Simulation summary

Q: What does r2SCAN+rVV10 give for AlN(0001) with 75% of the surface Al atoms terminated by OH and 25% by H2O, after adsorption of 1.0 HCl/nm² (in-plane supercell area: 1.00 nm2) (remark: a rebuilt layer, which a real surface needn't reach; from a provisional projection; the polar slab has an unscreened field; the starting surface has a lower form)?
A: The Cl-Al ICOHP (avg.), added Cl attached to 1 Al is -7.15 eV and the mean BO(Cl–Al) by ICOBI, added Cl bonded to 1 Al is 0.84.